First-principles data

Formula & Space group & System & lab value & Functional & Result \\
\hline
CaI$_{2}$ & R-3m, #166 & S-for-I substitution, 1 in 24 & undoped CaI2 (P-3m1): band gap = 6.0 eV & HSE06+D3 & calculated maximum bandgap in the neighbourhood of the Fermi energy 3.141 eV; calculated electronic gap between occupied and empty levels 1.543 eV; cell spin magnetic moment 1 μB \\
ordered In$_{0.625}$Ga$_{0.375}$Te$_{0.125}$Se$_{0.875}$ & P3m1, #156 & - & - & r²SCAN+D3(BJ) & calculated maximum bandgap in the neighbourhood of the Fermi energy 0.388 eV; calculated electronic gap between occupied and empty levels 0.388 eV \\